Task: estimate the MACE-MPA-0 (machine-learned potential) result for a N-on-O substitution (N$_{\mathrm{O}}$) (site 1 of 9) in titanium monoxide (TiO) (space group No. 6) (1 in 18).
Answer: substitution energy 2.09 eV

Q: What does AM05 give for In substituting for Ga in LaCo3Ga2 (space group P6/mmm) (1 in 12) (remark: doubtful: it includes the strain energy of another functional's geometry)?
A: The substitution energy is 1.24 eV.

Task: estimate the HSE06 result for a Ta-on-Hf substitution (Ta$_{\mathrm{Hf}}$) (6-fold site) in Ge$_2$Hf$_3$ (space group No. 127) (1 in 18) (remark: doubtful: it includes the strain energy of another functional's geometry).
Answer: substitution energy 0.62 eV

Q: What does r2SCAN+rVV10 give for a Re-on-Sc substitution (Re$_{\mathrm{Sc}}$) in zircon-type scandium vanadate (space group No. 141) (1 in 6)?
A: The substitution energy is 8.79 eV.

Task: estimate the LDA result for Ge substituting for S in β-GaS (space group P63/mmc) (1 in 16) (remark: doubtful: it includes the strain energy of another functional's geometry).
Answer: substitution energy 3.31 eV

Q: What does r2SCAN give for a Fe-on-Ni substitution (Fe$_{\mathrm{Ni}}$) (site 3 of 4) in AlHf$_2$Ni$_9$ (space group No. 123) (1 in 36)?
A: The substitution energy is 0.97 eV.

Task: estimate the r2SCAN result for an In-on-Ag substitution (In$_{\mathrm{Ag}}$) in AgCu$_2$ (space group No. 227) (1 in 8) (remark: doubtful).
Answer: substitution energy -0.28 eV

Task: estimate the MS-B86bl result for a substitutional Ti impurity (Ti$_{\mathrm{Na}}$) in sodium (Na) (space group No. 229) (1 in 32) (remark: doubtful: it includes the strain energy of another functional's geometry).
Answer: substitution energy 2.54 eV

Q: What does r2SCAN give for a N-on-S substitution (N$_{\mathrm{S}}$) in In$_2$Pd$_3$S$_2$ (space group No. 166) (1 in 8)?
A: The substitution energy is 2.48 eV.

Task: estimate the HSE06 result for an As-on-Ge substitution (As$_{\mathrm{Ge}}$) (7-fold site) in Ge$_2$Pt$_3$ (space group No. 63) (1 in 12) (remark: doubtful: it includes the strain energy of another functional's geometry).
Answer: substitution energy 0.52 eV

Task: estimate the HSE06 result for a Ni-on-Pt substitution (Ni$_{\mathrm{Pt}}$) in PtRu (space group No. 12) (1 in 18).
Answer: substitution energy 0.33 eV

Q: What does PBEsol give for Ge substituting for Ni in Ba2NiBiO6 (space group Fm-3m) (1 in 4)?
A: The substitution energy is -3.21 eV.

Task: estimate the r2SCAN result for Ge substituting for P in chalcopyrite MgSiP2 (space group I-42d) (1 in 20).
Answer: substitution energy 2.03 eV

Q: What does r2SCAN+SOC give for a Cu-on-Ti substitution (Cu$_{\mathrm{Ti}}$) in Te$_4$TiZr (space group No. 10) (1 in 4) (remark: doubtful: it includes the strain energy of another functional's geometry)?
A: The substitution energy is 3.35 eV.

Task: estimate the HSE06 result for an Ag-on-Ta substitution (Ag$_{\mathrm{Ta}}$) in 6H-Ba$_4$O$_9$Ta$_2$ (space group No. 176) (1 in 4) (remark: doubtful: it includes the strain energy of another functional's geometry).
Answer: substitution energy 13.85 eV

Task: estimate the r2SCAN result for a Cd-on-Zr substitution (Cd$_{\mathrm{Zr}}$) in Co$_7$Ge$_6$Zr$_4$ (space group No. 229) (1 in 8).
Answer: substitution energy 2.84 eV